Simulation summary

Within r2SCAN, MgV2H7 (I4/mmm, #139) is found to have a largest atomic moment of 1.28 μB, a magnetisation of 0.00 T, a size of the spin polarisation at Fermi level of 0.0 % and a lead of parallel spins over the best other order of -222 meV per magnetic atom.